At the DFT-HSE06 level, the Y(Hf)–Y(Hf) center in monoclinic HfO2 (P2_1/c, No. 14) (charge -1, spin 1/2, about C1 symmetry, nucleus: Y with 7 O at 2.17 to 2.34 Å, part of the defect, 2.33 Å from the atom with the most spin) (remark: a lower, rearranged state exists; the isotropic part lacks core polarization) shows a ⁸⁹Y principal hyperfine coupling constant (smallest in magnitude) of 3.97 MHz, an intermediate-magnitude principal value of the ⁸⁹Y hyperfine tensor of 4.10 MHz and a largest-magnitude principal value of the ⁸⁹Y hyperfine tensor of 4.46 MHz. At the DFT-HSE06 level, the Al(Y)–Hf(Y) center in cubic Y2O3 (Ia-3, No. 206) (charge 0, spin 1/2, on the Y site with 6 O at a mean 2.28 Å and the Y site with 6 O at a mean 2.28 Å, about C1 symmetry, nucleus: Y with 6 O at 2.24 to 2.38 Å, 3.79 Å from the atom with the most spin) (remark: hardly checked against measurements for such a metal; the orbital term is left out, and may be large; the isotropic part lacks core polarization) shows a ⁸⁹Y principal hyperfine coupling constant (smallest in magnitude) of -14.1 MHz, an intermediate-magnitude principal value of the ⁸⁹Y hyperfine tensor of -14.9 MHz and a largest-magnitude principal value of the ⁸⁹Y hyperfine tensor of -21.3 MHz. According to DFT-HSE06, the C(O)–Y(Zr) center in HfZrO4 (hafnium zirconium oxide) (Pc, No. 7) (polar orthorhombic phase, Hf and Zr in alternate (001) planes, charge 0, spin 1/2, on the O site with 2 Hf and 1 Zr at a mean 2.11 Å, about C1 symmetry, nucleus: Y with 7 O at 2.16 to 2.99 Å and 1 C at 2.52 Å, part of the defect, 2.52 Å from the atom with the most spin) (remark: this charge is never the stable one; the isotropic part lacks core polarization) has a ⁸⁹Y principal hyperfine coupling constant (smallest in magnitude) of -34.4 MHz, an intermediate-magnitude principal value of the ⁸⁹Y hyperfine tensor of -34.7 MHz and a largest-magnitude principal value of the ⁸⁹Y hyperfine tensor of -48.0 MHz. At the DFT-HSE06 level, the F(O)–Y(Zr) center in baddeleyite (ZrO2) (charge -1, spin 1/2, on the O site with 3 Zr at a mean 2.09 Å, about C1 symmetry, nucleus: Y with 6 O at 2.16 to 2.34 Å and 1 F at 2.24 Å, part of the defect, 4.24 Å from the atom with the most spin) (remark: hardly checked against measurements for such a metal; the isotropic part lacks core polarization) shows a ⁸⁹Y principal hyperfine coupling constant (smallest in magnitude) of 0.01 MHz, an intermediate-magnitude principal value of the ⁸⁹Y hyperfine tensor of 0.05 MHz and a largest-magnitude principal value of the ⁸⁹Y hyperfine tensor of 0.10 MHz.